Calculated properties

compound	space group	method	contrast for dense lines and spaces on the mask [%]	mask's best-focus shift between two pitches [nm]
Ba4Sn2Bi5	P2/m	Meep, on r2SCAN+rVV10	93.8	13.0
D019 Fe3Sn	P63/mmc	Meep, on r2SCAN	96.1	5.7